## Hf2Zr4BC3 (space group C2, No. 5)
PBEsol results
remark: doubtful: it relaxed to a cell whose proportions differ from the given one's by over 8%
longitudinal speed of sound in a polycrystal: 6.109 km/s
transverse speed of sound in a polycrystal: 3.614 km/s
elastic Debye temperature: 479.4 K

## AlIn3S4 (space group Pm-3m, No. 221)
PET-OMat-S (machine-learned potential) results
longitudinal speed of sound in a polycrystal: 4.214 km/s
transverse speed of sound in a polycrystal: 2.062 km/s
elastic Debye temperature: 246.7 K

## Hf3ScTi4P4 (space group I4mm, No. 107)
PBEsol results
longitudinal speed of sound in a polycrystal: 6.059 km/s
transverse speed of sound in a polycrystal: 3.500 km/s
elastic Debye temperature: 462.1 K

## elpasolite Cs2KAlF6
PET-OMAD-S (machine-learned potential) results
longitudinal speed of sound in a polycrystal: 3.921 km/s
transverse speed of sound in a polycrystal: 2.160 km/s
elastic Debye temperature: 277.5 K

## Al2In2P3Sb (space group Pmm2, No. 25)
LDA results
longitudinal speed of sound in a polycrystal: 5.243 km/s
transverse speed of sound in a polycrystal: 2.861 km/s
elastic Debye temperature: 328.9 K

## In4BAs2PSb2 (space group Cm, No. 8)
PBEsol results
longitudinal speed of sound in a polycrystal: 4.200 km/s
transverse speed of sound in a polycrystal: 2.308 km/s
elastic Debye temperature: 257.3 K

## Be4Te3O (space group P-43m)
AM05 results
longitudinal speed of sound in a polycrystal: 5.160 km/s
transverse speed of sound in a polycrystal: 3.005 km/s
elastic Debye temperature: 383.1 K

## LiScPtSn (space group F-43m, No. 216)
MACE-MPA-0 (machine-learned potential) results
longitudinal speed of sound in a polycrystal: 4.444 km/s
transverse speed of sound in a polycrystal: 2.302 km/s
elastic Debye temperature: 297.1 K

## AlGa3As2Sb2 (space group C2, No. 5)
MACE-MPA-0 (machine-learned potential) results
longitudinal speed of sound in a polycrystal: 4.309 km/s
transverse speed of sound in a polycrystal: 2.407 km/s
elastic Debye temperature: 267.5 K

## Mg2La2CuAgP4 (space group Cm, No. 8)
PBEsol results
longitudinal speed of sound in a polycrystal: 5.310 km/s
transverse speed of sound in a polycrystal: 3.014 km/s
elastic Debye temperature: 363.5 K

## Nb4VCr (space group Amm2, No. 38)
PBEsol results
longitudinal speed of sound in a polycrystal: 5.310 km/s
transverse speed of sound in a polycrystal: 1.986 km/s
elastic Debye temperature: 267.6 K

## Mn4Co4BiSb3 (space group P-43m, No. 215)
PET-OMat-S (machine-learned potential) results
longitudinal speed of sound in a polycrystal: 4.468 km/s
transverse speed of sound in a polycrystal: 2.239 km/s
elastic Debye temperature: 292.5 K

## HfAg3S4 (space group P-43m, No. 215)
PET-OMat-S (machine-learned potential) results
longitudinal speed of sound in a polycrystal: 3.184 km/s
transverse speed of sound in a polycrystal: 1.983 km/s
elastic Debye temperature: 212.1 K

## FeIrCu2 (space group P4mm, No. 99)
PBEsol results
remark: not the ground state
longitudinal speed of sound in a polycrystal: 4.951 km/s
transverse speed of sound in a polycrystal: 2.903 km/s
elastic Debye temperature: 420.2 K

## SrYScTe4 (space group P2/m, No. 10)
GAM results
longitudinal speed of sound in a polycrystal: 3.360 km/s
transverse speed of sound in a polycrystal: 1.950 km/s
elastic Debye temperature: 191.7 K

## VNb6In (space group Pm-3, No. 200)
SevenNet-0 (machine-learned potential) results
longitudinal speed of sound in a polycrystal: 5.014 km/s
transverse speed of sound in a polycrystal: 2.278 km/s
elastic Debye temperature: 290.3 K